With HSE06 hybrid DFT, we obtain for the Zn_In-N_O complex in bixbyite In₂O₃ (charge +1, spin 1/2, on the In site with 6 O at a mean 2.19 Å, about C1 symmetry, nucleus: In with 5 O at 2.12 to 2.24 Å and 1 N at 2.29 Å, 2.29 Å from the atom with the most spin) (remark: the isotropic part lacks core polarization) a principal ¹¹⁵In hyperfine value (smallest in size) of -99.1 MHz, a principal ¹¹⁵In hyperfine value (middle in size) of -107 MHz and a principal ¹¹⁵In hyperfine value (largest in size) of -110 MHz.